Simulation summary

- (100) tetragonal Na<sub>2</sub>CrO<sub>4</sub> surface (space group I-42m, #121), thickness t = 8.3 Å: r2SCAN+rVV10 calculated band gap 3.0 eV
- Rb2PdSSe (space group Imm2), (100) surface, 5.6 Å film: PBEsol (remark: doubtful) work function 3.0 eV
- tetragonal Ta<sub>2</sub>Ir<sub>2</sub>Au (space group P4/mbm, #127), neutral gold vacancy defect, vs. pure elements, 30 atoms/cell: PBEsol formation energy 2.2 eV
- hexagonal Cs<sub>2</sub>Mo<sub>3</sub>As<sub>3</sub> (space group P-6m2, #187): HSE12s density of states within about 0.4 eV of the Fermi level 0.368 states/eV per atom
- monoclinic ScTi<sub>5</sub>N<sub>6</sub> (space group C2/m, #12), carbon on the nitrogen site (site 2 of 2), 1 of 24 replaced: PBEsol substitution energy 2.0 eV
- monoclinic In<sub>6</sub>PSb<sub>5</sub> (space group Cm, #8), neutral indium vacancy defect (site 5 of 6), supercell of 36 atoms: r2SCAN mean outward shift of the defect site's first shell of neighbours -0.383 Å, largest shift of a host atom 0.516 Å
- LaIrSbO6 (space group P312), neutral F interstitial, 27-atom cell, from the pure elements: r2SCAN formation energy -1.7 eV
- Nb5Mo3 (space group P4/mmm), (110) surface, 6.8 Å film: r2SCAN+D3(BJ)-ATM (remark: doubtful: it includes the strain energy of another functional's geometry) surface energy 2.9 J/m2
- Co7Ga3 (space group C2/m), (010) surface, 4.0 Å film: r2SCAN work function 4.6 eV
- Sr2PtNSb (space group P4/mmm), Sn substituting for Sb, 1 in 6: r2SCAN substitution energy 1.1 eV
- tetragonal Ba<sub>4</sub>Mg<sub>5</sub>La (space group P4/mmm, #123), neutral hydrogen in an interstitial position, supercell of 40 atoms: r2SCAN density of states within about 0.4 eV of the Fermi level 0.910 states/eV per atom
- Tl3FeCl5 (space group Fmmm), neutral Tl vacancy (14-fold site), 36-atom cell, from the pure elements: HSE06 (remark: doubtful: it includes the strain energy of another functional's geometry) formation energy 2.2 eV
- (110) monoclinic Pb<sub>3</sub>Sn<sub>3</sub>SeTe<sub>5</sub> surface (space group P2/m, #10), thickness t = 7.7 Å: r2SCAN calculated smallest direct gap 0.909 eV
- Li2BaCaBi2 (space group C2/m): MS-PBEl volume 30 Å³/atom
- (110) monoclinic ScCr<sub>2</sub>Te<sub>4</sub> surface (space group C2/m, #12), thickness t = 11.3 Å: PBEsol+DMFT largest lasting moment of a d shell in the paramagnet 4.208 μB, largest instantaneous moment of a d shell 4.307 μB
- ScOBr (space group Pmmn), sheet, 3 layers: HSEsol electron affinity 3.4 eV